compound; symmetry; method; remark; result
Na2H2Te; C2/c; mBJ; doubtful; hole mass (harmonic mean over directions) 1.820 m_e
rhombohedral GaAl₂B₂Sb₅; R3m, #160; GGA-PBEsol; -; formation energy 0.2 eV per atom
hexagonal LaNiSn; P6₃/mmc, #194; HSE; -; density of states within about 0.2 eV of the Fermi level 0.708 states/eV per atom
tetragonal Rb₂CuAuC₄; P4/mmm, #123; BEEF-vdW; -; theoretical smallest direct gap 2.284 eV